Computed values

r2SCAN on r2SCAN+rVV10 geometries gives a C atom (bonded to H and 2 C, and to 2 Mo of the surface; one of 2 alike) of intact adsorbed (benzene)(1,3-cyclohexadiene)ruthenium on bare Mo(110) (coverage 0.89 per nm²) (remark: partly dissociated, with a bond stretched by over 18%) a Bader charge of C (ground state) of -0.29 e, a Bader charge of C (with the core hole, counting its charge) of -1.10 e, an adsorbate's gain of Bader electrons with the core hole (which overstates the charge transfer) of 0.80 and a range of the initial-state C 1s shifts over the like atoms (highest less lowest) of 0.06 eV.
r2SCAN on r2SCAN+rVV10 geometries predicts that a C atom (in a molecule with no bond to the surface; bonded to 2 O and C) of intact adsorbed CF3COOH on α-cristobalite SiO$_{2}$(101) surface with 2.4 OSi(CH3)3 and 2.4 OH groups per nm² (0.61 nm⁻² coverage) (remark: one of several forms of this termination; at best metastable, as a reacted form is lower; less sure, as electrons probably drifted into a level that the hole pulls down) has a Bader charge of C (with the core hole, counting its charge) of 0.56 e and an adsorbate's gain of Bader electrons with the core hole (which overstates the charge transfer) of 0.26.
r2SCAN on r2SCAN+rVV10 geometries gives a C atom (in CH5GaN; bonded to 3 H and Ga) of the adsorbed product of the step N-GaMe2* + NH3 → N-GaMe(NH2)* + CH4 (earlier: GaMe3 binds at N-H and loses Me as CH4) on GaN(10-10), with one NH2 on each top Ga and one H on each top N (coverage 1.01 per nm²) (remark: the product may have lower forms) a Bader charge of C (ground state) of -0.39 e, a Bader charge of C (with the core hole, counting its charge) of -1.20 e and an adsorbate's gain of Bader electrons with the core hole (which overstates the charge transfer) of 0.21.
r2SCAN on r2SCAN+rVV10 geometries gives a C atom (bonded to H and 2 C, and to C of the surface) of intact adsorbed aniline on clean 4H-SiC (11$\bar{2}$0) (0.93 nm⁻² coverage) a Bader charge of C (ground state) of 0.06 e, a Bader charge of C (with the core hole, counting its charge) of -0.86 e and an adsorbate's gain of Bader electrons with the core hole (which overstates the charge transfer) of 0.70.
r2SCAN on r2SCAN+rVV10 geometries predicts that a C atom (bonded to 3 H and C) of intact adsorbed EtSH on bare anatase TiO2(101) (coverage 0.86 per nm²) has a Bader charge of C (ground state) of 0.07 e, a Bader charge of C (with the core hole, counting its charge) of -1.09 e and an adsorbate's gain of Bader electrons with the core hole (which overstates the charge transfer) of 0.10.
r2SCAN on r2SCAN+rVV10 geometries predicts that a C atom (bonded to H, 2 C and Co; one of 2 alike) of intact adsorbed CoCp2 on clean (0001) surface of cobalt (1.19 nm⁻² coverage) (remark: partly dissociated, with a bond stretched by over 18%; at best metastable, as a reacted form is lower) has a Bader charge of C (ground state) of -0.21 e, a Bader charge of C (with the core hole, counting its charge) of -1.28 e and an adsorbate's gain of Bader electrons with the core hole (which overstates the charge transfer) of 0.82.
r2SCAN on r2SCAN+rVV10 geometries gives a C atom (bonded to 2 H and 2 C) of intact adsorbed Si(nPr)(OMe)3 on pristine TiN(100) (0.56 nm⁻² coverage) a Bader charge of C (ground state) of 0.02 e.
r2SCAN on r2SCAN+rVV10 geometries gives a C atom (in CH3AlClO3; bonded to 2 H, O and Al) of the adsorbed product of the step O-AlMeCl* + O3 → O-AlCl(CH2-OOOH)* (earlier: AlMe2Cl monomer binds at O-H and loses Me as CH4) on hydroxylated α-Al2O3(0001), with 15.3 bridging OH per nm² (coverage 0.73 per nm²) (remark: the product may have lower forms) a Bader charge of C (ground state) of -0.18 e, a Bader charge of C (with the core hole, counting its charge) of -0.80 e and an adsorbate's gain of Bader electrons with the core hole (which overstates the charge transfer) of 0.13.
r2SCAN on r2SCAN+rVV10 geometries predicts that a C atom (bonded to 3 H and Al) of intact adsorbed AlMe2Cl on AlN(0001), with three F for every four top Al atoms (coverage 1.00 per nm²) (remark: the slab has an unscreened polarization field; at best metastable, as a reacted form is lower; a bond of the surface opens) has a Bader charge of C (ground state) of -0.78 e, a Bader charge of C (with the core hole, counting its charge) of -1.40 e and an adsorbate's gain of Bader electrons with the core hole (which overstates the charge transfer) of 0.11.
r2SCAN on r2SCAN+rVV10 geometries predicts that a C atom (bonded to 2 H, C and Al, and to W of the surface; C-C 1.52 Å, C-Al 2.16 Å, C-surface W 2.44 Å) of intact adsorbed AlEt3 on clean (110) surface of tungsten (0.88 nm⁻² coverage) (remark: at best metastable, as a reacted form is lower) has a Bader charge of C (ground state) of -0.56 e, a Bader charge of C (with the core hole, counting its charge) of -1.27 e and an adsorbate's gain of Bader electrons with the core hole (which overstates the charge transfer) of 0.57.
r2SCAN on r2SCAN+rVV10 geometries gives a C atom (in C11H10Co2O5; bonded to O and Co, and to Hf of the surface) of the adsorbed product of the step CCTBA → CO* + C11H10Co2O5* (CCTBA dissociates at its Co-C bond) on clean m-HfO$_{2}$($\bar{1}$11) (0.76 nm⁻² coverage) (remark: the product may have lower forms; less sure, as electrons probably drifted into a level that the hole pulls down) a Bader charge of C (with the core hole, counting its charge) of 0.31 e and an adsorbate's gain of Bader electrons with the core hole (which overstates the charge transfer) of 0.21.
r²SCAN predicts that C trapped at a vacancy of Ni in NiSi [Pnma] (C next to 4 Si and 1 Ni) has a Bader charge of C of -2.54 e and a Bader volume of C of 13.9 Å³.
r2SCAN on r2SCAN+rVV10 geometries gives a C atom (bonded to 3 H and N; C-N 1.45 Å; one of 6 alike) of intact adsorbed Sn(NMe2)4 on fluorine-passivated Si(100)-2×1 surface with a single F on every dimer atom (0.85 nm⁻² coverage) (remark: at best metastable, as a reacted form is lower) a Bader charge of C (ground state) of 0.36 e, a Bader charge of C (with the core hole, counting its charge) of -0.75 e, an adsorbate's gain of Bader electrons with the core hole (which overstates the charge transfer) of 0.12 and a range of the initial-state C 1s shifts over the like atoms (highest less lowest) of 0.44 eV.
r2SCAN on r2SCAN+rVV10 geometries gives a C atom (in C5H12AlO; bonded to 2 H and Al, and to 3 Ta of the surface) of reacted AlMe2(OiPr) (split into C5H12AlO (on Ta) and H (on Ta)) on clean (110) surface of tantalum (0.81 nm⁻² coverage) (remark: other products may be lower) a Bader charge of C (ground state) of -1.26 e, a Bader charge of C (with the core hole, counting its charge) of -1.58 e and an adsorbate's gain of Bader electrons with the core hole (which overstates the charge transfer) of 0.70.
r2SCAN on r2SCAN+rVV10 geometries gives a C atom (in C2H6Al; bonded to 3 H and Al, and to Pd of the surface) of the adsorbed product of the step AlMe3 → AlMe2* + Me* on clean (111) surface of palladium (0.95 nm⁻² coverage) (remark: the product may have lower forms) a Bader charge of C (ground state) of -0.38 e, a Bader charge of C (with the core hole, counting its charge) of -1.22 e and an adsorbate's gain of Bader electrons with the core hole (which overstates the charge transfer) of 0.73.
r2SCAN on r2SCAN+rVV10 geometries gives a C atom (in C16H41HfN4; bonded to 3 H and C; one of 8 alike) of reacted Hf(NEt2)4 (turned into C16H41HfN4 (with H from the slab, on O)) on OH-terminated m-ZrO$_{2}$($\bar{1}$11) (4.5 bridging OH nm⁻²) (0.56 nm⁻² coverage) (remark: other products may be lower) a Bader charge of C (ground state) of 0.02 e, a Bader charge of C (with the core hole, counting its charge) of -1.09 e, an adsorbate's gain of Bader electrons with the core hole (which overstates the charge transfer) of 0.07 and a range of the initial-state C 1s shifts over the like atoms (highest less lowest) of 0.56 eV.